At the MACE-MPA-0 (machine-learned potential) level, spinel cadmium indate shows a longitudinal speed of sound in a polycrystal of 5.248 km/s, a transverse speed of sound in a polycrystal of 2.559 km/s and an elastic Debye temperature of 351.3 K.

At the r²SCAN level, Hf substituting for V (site 2 of 4) in CaV4O10 [Pm] (1 in 8) shows a density of states within about 0.4 eV of the Fermi level of 0.172 states/eV per atom, a spin polarisation near the Fermi level of -0.95 %, a net spin moment of the cell of 0.676 μB and a largest spin moment on one atom of 0.682 μB.